Calculated properties

Compound; Symmetry; Theory; Index of refraction n for 589 nm light; Index of refraction n for 193 nm light; k at 193 nm
MoZrCN; P4mm; PBEsol; 2.206; 2.118; 1.982